Relaxed structures from a DFT study of interstitial C at the Frank partial of interstitial type in C (Fd-3m)

They can include metastable forms and reference structures, such as a clean host or a free molecule. Learned potentials proposed many of the starting structures, and made any amorphous part.

The defect in the dipole's cell (C625), relaxed in r2SCAN:
625
Lattice="13.1884 -13.3421 0.0001 13.2961 13.3421 0.0001 0 0 10.0687" pbc="T T T"
C 16.674 -8.16 0.003
C 16.701 -6.636 0.025
C 12.284 -6.459 0.008
C 18.185 -6.269 0.046
C 9.329 -6.066 0.004
C 13.762 -5.96 0.019
C 9.313 -4.502 0.027
C 13.774 -4.416 0.042
C 10.792 -3.914 0.042
C 18.239 2.131 0.028
C 15.306 3.947 0.032
C 12.334 4.43 0.043
C 16.783 4.556 0.017
C 12.345 5.97 0.019
C 7.926 6.243 0.048
C 13.82 6.477 0.004
C 9.407 6.624 0.029
C 9.435 8.151 0.008
C 18.211 -4.714 0.058
C 19.697 -4.36 0.062
C 15.274 -3.95 0.053
C 19.755 -2.811 0.072
C 15.305 -2.368 0.075
C 10.784 -2.344 0.072
C 7.782 -1.94 0.082
C 16.833 -1.904 0.086
C 12.291 -1.815 0.075
C 12.299 -0.246 0.1
C 16.745 -0.164 0.096
C 13.797 0.265 0.091
C 18.027 0.676 0.092
C 13.81 1.835 0.069
C 9.318 1.922 0.121
C 10.819 2.391 0.089
C 15.311 2.379 0.055
C 6.37 2.739 0.09
C 10.84 3.956 0.061
C 6.424 4.317 0.069
C 7.9 4.684 0.065
C 19.114 -0.19 0.166
C 9.327 0.306 0.185
C 7.852 -0.164 0.291
C 5.331 -0.9 1.01
C 3.877 -0.72 1.077
C 3.867 0.714 1.099
C 20.882 0.963 1.129
C 13.002 -12.575 1.172
C 15.848 -10.585 1.21
C 11.588 -10.526 1.205
C 13.009 -10.006 1.214
C 8.639 -8.686 1.23
C 13.015 -8.492 1.238
C 10.093 -8.061 1.239
C 14.475 -8.013 1.249
C 7.135 -6.295 1.245
C 7.116 -4.742 1.246
C 4.12 -3.13 1.193
C 21.959 -3.117 1.239
C 23.456 -2.756 1.219
C 5.55 -2.386 1.184
C 23.601 -1.257 1.173
C 22.285 -0.703 1.15
C 22.301 0.745 1.154
C 2.532 1.259 1.151
C 24.92 1.28 1.174
C 20.572 2.429 1.213
C 4.156 3.112 1.226
C 21.992 3.162 1.21
C 18.972 6.333 1.245
C 16.013 8.089 1.233
C 13.092 8.504 1.236
C 17.471 8.717 1.22
C 13.099 10.018 1.212
C 14.52 10.542 1.196
C 14.492 12.076 1.16
C 13.112 12.586 1.171
C 17.394 -8.731 1.259
C 18.914 -6.863 1.307
C 10.074 -6.532 1.259
C 14.494 -6.491 1.272
C 15.979 -6.061 1.286
C 11.544 -5.961 1.271
C 20.42 -4.959 1.307
C 16.005 -4.509 1.306
C 11.54 -4.414 1.294
C 17.496 -4.101 1.319
C 8.567 -4.031 1.289
C 13.034 -3.892 1.304
C 8.536 -2.415 1.329
C 13.043 -2.336 1.326
C 10.036 -1.83 1.342
C 14.557 -1.833 1.335
C 11.562 1.851 1.348
C 16.055 1.883 1.333
C 13.068 2.353 1.329
C 17.543 2.528 1.32
C 13.075 3.909 1.305
C 8.62 4.088 1.333
C 17.524 4.1 1.293
C 14.564 4.439 1.291
C 10.108 4.509 1.315
C 18.989 4.785 1.251
C 5.698 4.928 1.306
C 14.56 5.984 1.268
C 10.132 6.059 1.291
C 11.615 6.497 1.275
C 16.03 6.564 1.255
C 7.202 6.838 1.308
C 11.633 8.019 1.251
C 8.72 8.721 1.265
C 17.55 -2.5 1.353
C 19.072 -2.179 1.434
C 14.549 -0.256 1.356
C 10.062 -0.233 1.405
C 11.557 0.277 1.37
C 16.037 0.277 1.369
C 7.086 2.092 1.419
C 8.583 2.498 1.371
C 19.177 -0.614 1.665
C 7.121 0.435 1.664
C 5.732 -0.066 2.159
C 20.463 0.04 2.238
C 4.636 1.047 2.346
C 13.674 -12.063 2.434
C 3.356 -2.725 2.439
C 3.25 -1.239 2.368
C 21.53 -1.05 2.399
C 1.861 -0.751 2.406
C 24.27 -0.749 2.436
C 1.855 0.757 2.414
C 24.272 0.764 2.436
C 22.897 1.258 2.419
C 12.446 12.072 2.44
C 13.712 -10.526 2.467
C 10.87 -10.028 2.471
C 15.155 -10.047 2.475
C 10.84 -8.525 2.493
C 15.192 -8.548 2.502
C 16.675 -8.157 2.519
C 12.288 -7.984 2.502
C 7.868 -6.734 2.504
C 16.704 -6.63 2.541
C 12.286 -6.459 2.524
C 9.33 -6.067 2.521
C 13.763 -5.959 2.535
C 9.313 -4.502 2.543
C 6.38 -4.312 2.492
C 6.322 -2.756 2.479
C 21.267 -2.528 2.499
C 18.343 1.985 2.549
C 4.863 2.517 2.478
C 22.76 2.745 2.46
C 19.789 2.787 2.486
C 19.728 4.345 2.498
C 16.787 4.549 2.544
C 21.188 5.072 2.494
C 12.345 5.969 2.537
C 16.772 6.104 2.521
C 13.821 6.477 2.523
C 9.408 6.623 2.547
C 18.238 6.766 2.502
C 13.819 8.001 2.5
C 9.437 8.151 2.526
C 18.216 8.299 2.487
C 15.268 8.547 2.486
C 10.918 8.55 2.507
C 10.957 10.05 2.482
C 15.24 10.049 2.459
C 12.399 10.534 2.468
C 18.187 -6.262 2.562
C 18.217 -4.7 2.576
C 13.775 -4.418 2.557
C 19.702 -4.353 2.591
C 15.272 -3.951 2.568
C 10.793 -3.914 2.559
C 19.767 -2.799 2.615
C 15.298 -2.383 2.59
C 10.785 -2.345 2.588
C 7.782 -1.94 2.599
C 16.803 -1.92 2.608
C 12.294 -1.815 2.591
C 16.81 -0.3 2.639
C 12.304 -0.247 2.617
C 13.808 0.263 2.61
C 13.816 1.832 2.591
C 9.319 1.921 2.638
C 10.82 2.391 2.607
C 15.318 2.373 2.582
C 6.37 2.739 2.607
C 15.31 3.943 2.557
C 10.841 3.955 2.578
C 6.424 4.317 2.586
C 12.335 4.429 2.561
C 7.9 4.684 2.583
C 7.927 6.243 2.566
C 18.302 0.136 2.705
C 9.328 0.306 2.702
C 7.852 -0.165 2.808
C 5.331 -0.9 3.527
C 3.877 -0.72 3.595
C 3.867 0.714 3.617
C 22.25 0.728 3.638
C 20.793 0.896 3.567
C 13.004 -12.575 3.697
C 15.848 -10.585 3.727
C 11.589 -10.527 3.725
C 13.009 -10.006 3.732
C 8.634 -8.695 3.746
C 4.12 -3.129 3.71
C 23.456 -2.757 3.74
C 5.55 -2.386 3.701
C 23.594 -1.257 3.696
C 22.268 -0.711 3.661
C 2.532 1.26 3.669
C 24.923 1.278 3.7
C 20.558 2.395 3.712
C 4.156 3.113 3.743
C 21.987 3.146 3.725
C 17.471 8.717 3.737
C 13.1 10.018 3.731
C 14.52 10.542 3.715
C 14.493 12.076 3.681
C 13.114 12.586 3.694
C 17.394 -8.73 3.776
C 13.014 -8.492 3.756
C 10.091 -8.066 3.756
C 14.475 -8.013 3.766
C 18.914 -6.861 3.823
C 10.072 -6.534 3.776
C 14.493 -6.492 3.789
C 7.135 -6.298 3.761
C 15.978 -6.062 3.802
C 11.543 -5.963 3.788
C 20.419 -4.957 3.825
C 7.116 -4.743 3.763
C 16.002 -4.512 3.822
C 11.539 -4.416 3.811
C 17.492 -4.1 3.837
C 8.567 -4.032 3.806
C 13.032 -3.895 3.82
C 21.962 -3.12 3.757
C 8.536 -2.416 3.845
C 13.04 -2.339 3.843
C 16.081 1.845 3.838
C 13.07 2.351 3.846
C 17.581 2.429 3.821
C 13.076 3.907 3.823
C 8.62 4.087 3.85
C 17.542 4.061 3.795
C 14.566 4.436 3.809
C 10.108 4.509 3.832
C 18.992 4.771 3.763
C 5.698 4.929 3.822
C 14.561 5.983 3.786
C 10.132 6.058 3.809
C 18.973 6.327 3.76
C 11.615 6.496 3.792
C 16.031 6.563 3.772
C 7.202 6.838 3.826
C 11.633 8.018 3.77
C 16.013 8.09 3.75
C 13.092 8.504 3.755
C 8.72 8.719 3.784
C 17.531 -2.505 3.867
C 19.032 -2.119 3.924
C 10.036 -1.831 3.858
C 14.552 -1.842 3.851
C 14.561 -0.268 3.868
C 10.062 -0.234 3.921
C 16.069 0.242 3.884
C 11.558 0.276 3.886
C 11.562 1.85 3.865
C 7.086 2.092 3.936
C 8.583 2.497 3.888
C 18.999 -0.449 4.159
C 7.121 0.435 4.181
C 5.732 -0.066 4.676
C 20.376 0.06 4.706
C 3.25 -1.239 4.886
C 21.474 -1.049 4.895
C 1.861 -0.751 4.925
C 1.855 0.757 4.934
C 24.245 0.761 4.947
C 4.636 1.047 4.864
C 22.852 1.25 4.923
C 13.673 -12.064 4.954
C 13.711 -10.526 4.985
C 10.863 -10.033 4.987
C 15.154 -10.047 4.992
C 10.835 -8.528 5.009
C 15.191 -8.549 5.019
C 16.674 -8.158 5.036
C 12.285 -7.987 5.019
C 7.868 -6.736 5.02
C 12.283 -6.462 5.041
C 9.329 -6.069 5.038
C 6.38 -4.313 5.009
C 6.323 -2.757 4.996
C 3.355 -2.724 4.956
C 21.248 -2.525 5.007
C 24.256 -0.75 4.954
C 4.863 2.517 4.995
C 22.747 2.739 4.975
C 19.783 2.77 5.002
C 19.727 4.336 5.011
C 16.794 4.53 5.049
C 21.186 5.068 5.009
C 16.776 6.096 5.03
C 13.82 6.477 5.039
C 18.239 6.763 5.016
C 13.819 8.002 5.017
C 9.436 8.15 5.043
C 18.216 8.298 5.003
C 15.267 8.548 5.002
C 10.916 8.55 5.025
C 15.24 10.049 4.977
C 10.955 10.05 5.001
C 12.396 10.535 4.987
C 12.437 12.073 4.96
C 16.702 -6.633 5.057
C 18.185 -6.265 5.077
C 13.76 -5.963 5.052
C 18.211 -4.704 5.089
C 9.312 -4.504 5.06
C 13.771 -4.422 5.074
C 19.69 -4.344 5.094
C 15.265 -3.958 5.085
C 10.792 -3.916 5.075
C 19.741 -2.766 5.114
C 15.287 -2.391 5.109
C 10.783 -2.346 5.105
C 7.782 -1.941 5.115
C 16.788 -1.932 5.131
C 12.291 -1.817 5.107
C 12.303 -0.25 5.13
C 13.809 0.257 5.123
C 13.82 1.827 5.103
C 18.33 1.962 5.099
C 10.819 2.39 5.123
C 15.33 2.357 5.093
C 6.37 2.739 5.124
C 15.316 3.933 5.067
C 10.84 3.955 5.095
C 6.424 4.316 5.102
C 12.334 4.429 5.077
C 7.9 4.682 5.099
C 12.345 5.969 5.054
C 7.926 6.24 5.082
C 9.407 6.622 5.064
C 16.779 -0.308 5.187
C 9.327 0.306 5.218
C 9.318 1.921 5.155
C 7.852 -0.165 5.325
C 18.249 0.147 5.299
C 5.331 -0.9 6.045
C 3.877 -0.72 6.112
C 3.868 0.714 6.134
C 20.753 0.905 6.095
C 12.993 -12.576 6.211
C 15.848 -10.585 6.244
C 11.582 -10.529 6.241
C 13.005 -10.009 6.249
C 4.121 -3.13 6.227
C 5.55 -2.386 6.218
C 23.564 -1.254 6.208
C 22.224 -0.711 6.172
C 22.21 0.726 6.153
C 2.533 1.259 6.186
C 24.905 1.277 6.213
C 20.546 2.402 6.236
C 21.979 3.147 6.242
C 13.098 10.019 6.248
C 14.519 10.542 6.232
C 14.489 12.076 6.198
C 13.107 12.586 6.211
C 8.631 -8.695 6.262
C 17.393 -8.732 6.293
C 13.011 -8.495 6.272
C 10.089 -8.067 6.273
C 14.472 -8.016 6.283
C 18.912 -6.866 6.337
C 10.071 -6.535 6.293
C 14.489 -6.496 6.306
C 7.135 -6.298 6.277
C 15.973 -6.068 6.319
C 11.541 -5.965 6.305
C 20.415 -4.965 6.332
C 7.116 -4.743 6.279
C 15.994 -4.521 6.339
C 11.536 -4.418 6.328
C 8.567 -4.032 6.323
C 13.027 -3.899 6.338
C 21.952 -3.119 6.271
C 23.445 -2.755 6.254
C 17.572 2.445 6.346
C 4.156 3.112 6.26
C 13.074 3.907 6.336
C 17.536 4.072 6.308
C 14.565 4.437 6.319
C 10.108 4.509 6.349
C 18.991 4.773 6.277
C 5.697 4.927 6.339
C 14.561 5.983 6.298
C 10.131 6.059 6.326
C 18.973 6.328 6.274
C 11.614 6.497 6.309
C 16.03 6.564 6.282
C 7.2 6.834 6.336
C 11.632 8.019 6.287
C 16.013 8.089 6.263
C 13.091 8.505 6.272
C 8.715 8.719 6.298
C 17.472 8.717 6.253
C 17.483 -4.114 6.352
C 17.516 -2.527 6.378
C 8.536 -2.416 6.363
C 13.034 -2.343 6.36
C 19.024 -2.145 6.419
C 14.539 -1.85 6.369
C 10.036 -1.831 6.375
C 14.541 -0.271 6.387
C 10.061 -0.234 6.437
C 16.034 0.23 6.409
C 11.555 0.276 6.401
C 11.56 1.85 6.379
C 16.071 1.845 6.362
C 13.067 2.351 6.358
C 8.583 2.497 6.405
C 8.62 4.088 6.367
C 7.086 2.092 6.453
C 18.959 -0.483 6.66
C 7.121 0.435 6.698
C 5.733 -0.066 7.193
C 20.328 0.051 7.249
C 3.25 -1.24 7.402
C 21.44 -1.049 7.424
C 1.861 -0.751 7.441
C 1.854 0.757 7.448
C 4.637 1.047 7.381
C 22.832 1.25 7.44
C 13.671 -12.064 7.467
C 13.71 -10.527 7.501
C 10.859 -10.034 7.504
C 15.153 -10.049 7.509
C 15.189 -8.552 7.537
C 10.833 -8.529 7.526
C 12.282 -7.989 7.536
C 7.868 -6.733 7.537
C 6.381 -4.312 7.525
C 6.323 -2.757 7.513
C 3.356 -2.725 7.473
C 21.238 -2.535 7.525
C 24.239 -0.748 7.467
C 24.23 0.761 7.462
C 4.863 2.517 7.512
C 22.739 2.739 7.492
C 19.774 2.795 7.523
C 19.728 4.352 7.529
C 21.186 5.073 7.527
C 16.77 6.107 7.541
C 18.238 6.766 7.531
C 13.819 8.001 7.533
C 18.216 8.299 7.519
C 15.268 8.547 7.518
C 10.914 8.552 7.542
C 15.24 10.048 7.493
C 10.949 10.053 7.517
C 12.391 10.536 7.503
C 12.427 12.074 7.473
C 16.672 -8.161 7.553
C 16.698 -6.639 7.574
C 12.281 -6.464 7.559
C 18.182 -6.273 7.593
C 9.329 -6.068 7.555
C 13.756 -5.967 7.57
C 18.206 -4.722 7.602
C 9.313 -4.503 7.578
C 13.765 -4.429 7.592
C 19.692 -4.373 7.593
C 15.255 -3.97 7.604
C 10.791 -3.915 7.593
C 19.741 -2.834 7.601
C 15.272 -2.409 7.625
C 10.783 -2.346 7.623
C 16.758 -1.971 7.644
C 7.782 -1.94 7.633
C 12.289 -1.817 7.626
C 12.296 -0.248 7.647
C 13.79 0.261 7.637
C 13.807 1.833 7.616
C 18.323 2.055 7.619
C 10.819 2.391 7.64
C 15.309 2.376 7.601
C 6.37 2.739 7.641
C 15.306 3.946 7.577
C 10.84 3.955 7.611
C 6.424 4.316 7.62
C 12.334 4.429 7.593
C 16.783 4.557 7.556
C 7.899 4.683 7.616
C 12.345 5.969 7.57
C 7.926 6.242 7.598
C 13.82 6.477 7.554
C 9.406 6.624 7.581
C 9.434 8.153 7.56
C 16.723 -0.341 7.694
C 9.327 0.306 7.736
C 9.318 1.921 7.672
C 7.852 -0.165 7.842
C 18.184 -0.037 7.825
C 5.331 -0.9 8.561
C 3.877 -0.721 8.629
C 12.996 -12.576 8.722
C 4.12 -3.13 8.744
C 5.55 -2.386 8.735
C 23.556 -1.248 8.726
C 22.208 -0.702 8.698
C 3.867 0.714 8.651
C 22.197 0.734 8.677
C 20.725 0.925 8.669
C 2.533 1.259 8.702
C 24.91 1.278 8.722
C 14.519 10.542 8.747
C 14.49 12.076 8.711
C 13.109 12.586 8.722
C 15.848 -10.585 8.761
C 11.583 -10.528 8.755
C 13.005 -10.008 8.765
C 8.632 -8.691 8.781
C 17.393 -8.732 8.81
C 13.011 -8.495 8.789
C 10.089 -8.065 8.79
C 14.471 -8.018 8.801
C 10.072 -6.534 8.81
C 14.487 -6.499 8.824
C 7.135 -6.294 8.795
C 15.968 -6.074 8.838
C 11.542 -5.963 8.823
C 7.116 -4.742 8.797
C 11.537 -4.416 8.846
C 8.567 -4.031 8.84
C 21.951 -3.111 8.791
C 23.442 -2.751 8.771
C 20.538 2.421 8.76
C 17.536 2.549 8.827
C 4.156 3.112 8.777
C 21.979 3.153 8.761
C 17.518 4.11 8.812
C 14.563 4.44 8.837
C 18.988 4.788 8.794
C 14.56 5.984 8.816
C 10.131 6.059 8.843
C 18.972 6.334 8.792
C 11.614 6.497 8.826
C 16.03 6.564 8.801
C 11.632 8.019 8.803
C 16.013 8.089 8.782
C 13.091 8.504 8.788
C 8.714 8.723 8.818
C 17.472 8.717 8.77
C 13.098 10.018 8.763
C 18.913 -6.865 8.857
C 20.417 -4.962 8.851
C 15.988 -4.534 8.858
C 17.468 -4.142 8.871
C 13.03 -3.896 8.857
C 17.502 -2.586 8.886
C 8.536 -2.415 8.88
C 13.037 -2.34 8.88
C 19.028 -2.282 8.872
C 10.036 -1.83 8.893
C 14.544 -1.841 8.887
C 18.858 -0.837 8.947
C 14.525 -0.258 8.897
C 11.555 0.277 8.92
C 15.989 0.264 8.899
C 11.56 1.851 8.898
C 16.044 1.882 8.852
C 13.065 2.354 8.877
C 8.583 2.498 8.922
C 13.073 3.909 8.854
C 8.62 4.088 8.884
C 10.108 4.509 8.866
C 5.697 4.928 8.857
C 7.2 6.836 8.857
C 10.061 -0.233 8.956
C 7.086 2.092 8.971
C 7.121 0.435 9.215
C 5.732 -0.066 9.71
C 3.25 -1.24 9.919
C 4.636 1.047 9.898
C 13.673 -12.064 9.983
C 13.711 -10.527 10.017
C 10.865 -10.03 10.02
C 15.154 -10.048 10.026
C 10.837 -8.525 10.044
C 6.38 -4.312 10.043
C 6.323 -2.756 10.03
C 3.356 -2.725 9.99
C 21.475 -1.019 9.98
C 1.861 -0.751 9.956
C 24.256 -0.747 9.978
C 20.461 0.218 9.969
C 1.855 0.757 9.964
C 24.252 0.764 9.971
C 22.867 1.257 9.956
C 4.863 2.517 10.03
C 22.751 2.745 10.007
C 19.774 2.811 10.043
C 21.186 5.077 10.046
C 18.215 8.3 10.038
C 15.268 8.547 10.036
C 15.24 10.048 10.01
C 10.953 10.052 10.031
C 12.395 10.535 10.017
C 12.437 12.074 9.984
C 15.191 -8.55 10.054
C 12.286 -7.986 10.054
C 7.868 -6.731 10.055
C 21.244 -2.517 10.051
C 19.725 4.356 10.051
C 16.77 6.106 10.067
C 18.238 6.767 10.052
C 13.819 8.001 10.05
C 10.916 8.551 10.057
